Computed values

## PbIn2O5 (lead indium oxide) [Pnma, No. 62], without spin polarization
DFT (r2SCAN) results
ρ: 7.98 g/cc
crystal binding energy relative to isolated atoms: 4.15 eV per atom

## C8HeV8 [F-43m, No. 216], without spin polarization
DFT (r2SCAN) results
ρ: 5.63 g/cc
crystal binding energy relative to isolated atoms: 5.90 eV per atom
density of states at the Fermi energy: 0.487 per eV per atom

## Mg2NiO3 (magnesium nickel oxide) [C2/m, No. 12]
r2SCAN+U results
ρ: 4.66 g/cc
decomposition energy ΔE_d (compound minus competing phases): 7 meV per atom

## ZrGeSb [P4/nmm]
DFT (PBEsol) results
ρ: 7.69 g/cc
decomposition energy ΔE_d (compound minus competing phases): 2 meV per atom
density of states at the Fermi energy: 0.33 per eV per atom

## TaWB [Ima2]
DFT (r2SCAN) results
ρ: 16.14 g/cc
decomposition energy ΔE_d (compound minus competing phases): 147 meV per atom
crystal binding energy relative to isolated atoms: 7.83 eV per atom
density of states at the Fermi energy: 0.23 per eV per atom

## Sc3InO (scandium indium oxide) [Pm-3m, No. 221]
r2SCAN+rVV10 results
ρ: 5.11 g/cc
crystal binding energy relative to isolated atoms: 5.28 eV per atom
density of states at the Fermi energy: 0.635 per eV per atom

## ZrCd [P4/nmm]
DFT (r2SCAN) results
ρ: 7.75 g/cc
decomposition energy ΔE_d (compound minus competing phases): 15 meV per atom
crystal binding energy relative to isolated atoms: 3.51 eV per atom
density of states at the Fermi energy: 0.70 per eV per atom

## Eu2PdGe [Amm2]
r2SCAN+rVV10 results
ρ: 7.86 g/cc
decomposition energy ΔE_d (compound minus competing phases): 49 meV per atom
crystal binding energy relative to isolated atoms: 4.07 eV per atom
density of states at the Fermi energy: 0.80 per eV per atom

## Sr-Ca-Ag compound Sr3CaAg4 [Pm, No. 6]
DFT (r2SCAN) results
ρ: 5.02 g/cc
decomposition energy ΔE_d (compound minus competing phases): 6 meV per atom
crystal binding energy relative to isolated atoms: 2.66 eV per atom
density of states at the Fermi energy: 0.53 per eV per atom

## Hf-Ga compound Hf5Ga3 [P63/mcm, No. 193]
DFT (r2SCAN) results
ρ: 11.74 g/cc
decomposition energy ΔE_d (compound minus competing phases): -13 meV per atom
crystal binding energy relative to isolated atoms: 5.55 eV per atom
density of states at the Fermi energy: 0.67 per eV per atom

## SbSnTe3 [P21/m, No. 11]
r2SCAN+rVV10 results
ρ: 6.37 g/cc
decomposition energy ΔE_d (compound minus competing phases): 8 meV per atom
crystal binding energy relative to isolated atoms: 2.90 eV per atom
density of states at the Fermi energy: 0.47 per eV per atom

## V3Ga2N [P4132]
DFT (r2SCAN) results
ρ: 7.22 g/cc
decomposition energy ΔE_d (compound minus competing phases): 5 meV per atom
crystal binding energy relative to isolated atoms: 4.77 eV per atom
density of states at the Fermi energy: 0.45 per eV per atom
experiment: density = 7.01 g/cm³ (cubic, calculated from X-ray cell)

## Cs15RbTa8I48 [F-43m]
r2SCAN+rVV10 results
ρ: 5.30 g/cc
decomposition energy ΔE_d (compound minus competing phases): 0 meV per atom
crystal binding energy relative to isolated atoms: 3.20 eV per atom

## Ca2TaMoO6 [P21/c]
r2SCAN+U results
ρ: 6.14 g/cc
decomposition energy ΔE_d (compound minus competing phases): -35 meV per atom

## InGa2Sb3 (indium gallium antimonide) [Cc, No. 9]
r2SCAN+rVV10 results
ρ: 5.65 g/cc
decomposition energy ΔE_d (compound minus competing phases): 7 meV per atom
crystal binding energy relative to isolated atoms: 3.05 eV per atom

## AgO8S2V [C2/m, No. 12]
r2SCAN+U results
ρ: 3.78 g/cc
decomposition energy ΔE_d (compound minus competing phases): -1 meV per atom